Simulation summary

Y2ScZnC (space group P4/mmm, tetragonal) was studied in r2SCAN, where its principal component of the electric field gradient at the zinc site equals 5.01 ×10²¹ V/m², its asymmetry parameter η of the Zn EFG tensor equals 0.00, its Zn NQCC (absolute value) equals 14.8 MHz, its Zn NQR frequency ν_NQR (highest line) equals 4.43 MHz, its principal component of the electric field gradient at the carbon site equals -0.86 ×10²¹ V/m² and its asymmetry parameter η of the C EFG tensor equals 0.00.
Sr2Mg2Ga (space group C2/c, monoclinic) was studied in r2SCAN, where its principal component of the electric field gradient at the strontium site equals -1.73 ×10²¹ V/m², its asymmetry parameter η of the Sr EFG tensor equals 0.34, its Sr NQCC (absolute value) equals 12.8 MHz, its Sr NQR frequency ν_NQR (highest line) equals 2.11 MHz, its principal component of the electric field gradient at the magnesium site equals 0.99 ×10²¹ V/m² and its asymmetry parameter η of the Mg EFG tensor equals 0.66.
Sr2Pd4Ga3 (space group Cmce, orthorhombic) was studied in r2SCAN, where its principal component of the electric field gradient at the strontium site equals 1.48 ×10²¹ V/m², its asymmetry parameter η of the Sr EFG tensor equals 0.04, its Sr NQCC (absolute value) equals 10.9 MHz and its Sr NQR frequency ν_NQR (highest line) equals 1.82 MHz.
C8H8CuN4NaO2Se4 (space group P2_1/c, monoclinic) was studied in r2SCAN+rVV10, where its principal component of the electric field gradient at the sodium site equals 1.51 ×10²¹ V/m², its asymmetry parameter η of the Na EFG tensor equals 0.43, its Na NQCC (absolute value) equals 3.79 MHz, its Na NQR frequency ν_NQR (highest line) equals 1.95 MHz, its principal component of the electric field gradient at the copper site equals -7.49 ×10²¹ V/m² and its asymmetry parameter η of the Cu EFG tensor equals 0.29.
Ra2CuTeO6 (space group C2/m, monoclinic) was studied in r2SCAN+U, where its principal component of the electric field gradient at the copper site equals -18.4 ×10²¹ V/m², its asymmetry parameter η of the Cu EFG tensor equals 0.02, its Cu NQCC (absolute value) equals 97.7 MHz and its Cu NQR frequency ν_NQR (highest line) equals 48.8 MHz.
Within r2SCAN+rVV10, PtPSe4 (space group C2/m, monoclinic) is found to have a principal component of the electric field gradient at the phosphorus site of -2.28 ×10²¹ V/m² and an asymmetry parameter η of the P EFG tensor of 0.75.
Bi3ScO6 (space group P21/c) was studied in r2SCAN, where its principal component of the electric field gradient at the scandium site equals 1.08 ×10²¹ V/m², its asymmetry parameter η of the Sc EFG tensor equals 0.35, its Sc NQCC (absolute value) equals 5.73 MHz and its Sc NQR frequency ν_NQR (highest line) equals 1.21 MHz.
AgFe2Br6Cl2 (space group P-1, triclinic) was studied in r2SCAN+U+rVV10, where its principal component of the electric field gradient at the silver site equals -6.60 ×10²¹ V/m², its asymmetry parameter η of the Ag EFG tensor equals 0.06, its principal component of the electric field gradient at the iron site equals -5.25 ×10²¹ V/m², its asymmetry parameter η of the Fe EFG tensor equals 0.55, its principal component of the electric field gradient at the chlorine site equals 10.2 ×10²¹ V/m² and its asymmetry parameter η of the Cl EFG tensor equals 0.04.